Simulation summary

Compound  Symmetry  Theory  Net magnetic moment [μB per atom]
ordered Na<sub>0.5</sub>Li<sub>1.5</sub>SO<sub>4</sub>  C2  HSE06  0.00
C1 Si3 Zr5  P6<sub>3</sub>/mcm  r²SCAN  0.00